Calculated properties

[the Bethe-Salpeter equation for an X-ray absorption spectrum (on r2SCAN's bands)] Ca5(BO3)3F (Cm) (remark: at one of O's 5 sites): X-ray absorption cross section at the first maximum of the oxygen K edge from the Bethe–Salpeter equation = 1.90 Mb
[the Bethe-Salpeter equation for an X-ray absorption spectrum (on r2SCAN's bands)] Sc₂MoO₆ (#150): X-ray absorption cross section at the first maximum of the oxygen K edge from the Bethe–Salpeter equation = 1.72 Mb
[the Bethe-Salpeter equation for an X-ray absorption spectrum (on r2SCAN's bands)] Bi₂Al₄O₉ (#55): X-ray absorption cross section at the first maximum of the oxygen K edge from the Bethe–Salpeter equation = 1.19 Mb
[the Bethe-Salpeter equation for an X-ray absorption spectrum (on r2SCAN's bands)] CdCrO4 (Cmcm) (remark: at one of O's 2 sites): X-ray absorption cross section at the first maximum of the oxygen K edge from the Bethe–Salpeter equation = 2.97 Mb
[the Bethe-Salpeter equation for an X-ray absorption spectrum (on r2SCAN's bands)] SrHfGeO₅ (#15) (remark: at one of O's 3 sites): X-ray absorption cross section at the first maximum of the oxygen K edge from the Bethe–Salpeter equation = 1.30 Mb
[the Bethe-Salpeter equation for an X-ray absorption spectrum (on r2SCAN's bands)] Tl₂Ti₂O₅ (#12) (remark: at one of O's 3 sites): X-ray absorption cross section at the first maximum of the oxygen K edge from the Bethe–Salpeter equation = 2.34 Mb
[the Bethe-Salpeter equation for an X-ray absorption spectrum (on r2SCAN's bands)] huntite-type YGa3(BO3)4 (R32), element: O, site: O2 (remark: at one of O's 3 sites): X-ray absorption cross section at the first maximum of the oxygen K edge from the Bethe–Salpeter equation = 1.95 Mb
[the Bethe-Salpeter equation for an X-ray absorption spectrum (on r2SCAN's bands)] ferroelectric barium aluminum oxide (remark: at one of O's 6 sites): X-ray absorption cross section at the first maximum of the oxygen K edge from the Bethe–Salpeter equation = 1.12 Mb